{"formula": "Ca2PbBr6", "sg": "P-31m", "xc": "PET-OMat-S+D3(BJ) (machine-learned potential)", "frequency of the lowest Γ-point optical mode (negative values denote imaginary frequencies) [cm^-1]": 12.07}
{"formula": "TiCu2Al5", "sg": "I4/mmm", "xc": "MACE-MPA-0 (machine-learned potential)", "frequency of the lowest Γ-point optical mode (negative values denote imaginary frequencies) [cm^-1]": 125.0}
{"formula": "Co2FeAl4", "sg": "I4mm", "xc": "DFT-PBEsol", "frequency of the lowest Γ-point optical mode (negative values denote imaginary frequencies) [cm^-1]": 89.71}
{"formula": "PbMg4SSe4", "sg": "R3m", "xc": "MACE-MPA-0 (machine-learned potential)", "frequency of the lowest Γ-point optical mode (negative values denote imaginary frequencies) [cm^-1]": 43.71}
{"formula": "SnBi3O7", "sg": "C2221", "xc": "MACE-MPA-0 (machine-learned potential)", "frequency of the lowest Γ-point optical mode (negative values denote imaginary frequencies) [cm^-1]": -37.11}
{"formula": "NaBa2O6At", "sg": "Fm-3m", "xc": "DFT-PBEsol", "frequency of the lowest Γ-point optical mode (negative values denote imaginary frequencies) [cm^-1]": -95.01, "optical anisotropy Δn (ne − no)": 0.000}
{"formula": "Sc2S2Se", "sg": "R3m", "xc": "r2SCAN+D3(BJ)", "frequency of the lowest Γ-point optical mode (negative values denote imaginary frequencies) [cm^-1]": 79.36}
{"formula": "Sc2PBi", "sg": "P63/mmc", "xc": "PET-OMat-S (machine-learned potential)", "frequency of the lowest Γ-point optical mode (negative values denote imaginary frequencies) [cm^-1]": 50.22}
{"formula": "Rh2NiCu5", "sg": "C2/m", "xc": "PET-OMat-S (machine-learned potential)", "frequency of the lowest Γ-point optical mode (negative values denote imaginary frequencies) [cm^-1]": -88.95}
{"formula": "Mn5Co6Ge", "sg": "Immm", "xc": "PET-OMat-S (machine-learned potential)", "frequency of the lowest Γ-point optical mode (negative values denote imaginary frequencies) [cm^-1]": 118.0}
{"formula": "RhNiAgRu3", "sg": "Amm2", "xc": "MACE-MPA-0 (machine-learned potential)", "frequency of the lowest Γ-point optical mode (negative values denote imaginary frequencies) [cm^-1]": -62.21}
{"formula": "C15 ScAl2", "sg": "Fd-3m", "xc": "MACE-MPA-0 (machine-learned potential)", "frequency of the lowest Γ-point optical mode (negative values denote imaginary frequencies) [cm^-1]": 156.1}
{"formula": "CsNbO3", "sg": "P4mm", "xc": "WC", "frequency of the lowest Γ-point optical mode (negative values denote imaginary frequencies) [cm^-1]": 89.26}
{"formula": "Ti3HfO", "sg": "Pm-3m", "xc": "SevenNet-0 (machine-learned potential)", "frequency of the lowest Γ-point optical mode (negative values denote imaginary frequencies) [cm^-1]": 95.03}
{"formula": "La2Ni4ZnTl3", "sg": "P-4m2", "xc": "MACE-MPA-0 (machine-learned potential)", "frequency of the lowest Γ-point optical mode (negative values denote imaginary frequencies) [cm^-1]": -50.42}
{"formula": "M-carbon (C)", "sg": "C2/m", "xc": "DFT-r2SCAN", "frequency of the lowest Γ-point optical mode (negative values denote imaginary frequencies) [cm^-1]": 485.0}